First-principles data

At the r2SCAN+U level, Cs₂Pu(PO₄)₂ in #164 shows an average Bader volume of Cs of 37.0 Å3, an average Bader volume of Pu of 16.6 Å3, an average Bader volume of P of 2.8 Å3 and an average Bader volume of O of 18.0 Å3.